S6ScY3 (R-3, rhombohedral) | Boltzmann equation in r2SCAN+rVV10 | off-diagonal fraction κOD/κL at 300 K (BTE, r2SCAN) 5.85 % | κL anisotropy (max/min) at 300 K from the r²SCAN phonon BTE 1.21 | lattice thermal conductivity along the least conductive direction at 300 K (BTE, r2SCAN) 4.46 W/m-K | mean phonon Γ/ω at 300 K (r2SCAN BTE) 1.30 % | r²SCAN+rVV10 κl,avg at T = 300 K 5.1 W/m-K
BaBi2O6 (P-31m, trigonal) | Boltzmann equation in r2SCAN+rVV10 | off-diagonal fraction κOD/κL at 300 K (BTE, r2SCAN) 3.61 % | κL anisotropy (max/min) at 300 K from the r²SCAN phonon BTE 1.75 | lattice thermal conductivity along the least conductive direction at 300 K (BTE, r2SCAN) 2.80 W/m-K | mean phonon Γ/ω at 300 K (r2SCAN BTE) 1.58 % | average κL at 300 K (BTE, r2SCAN) 4.19 W/m-K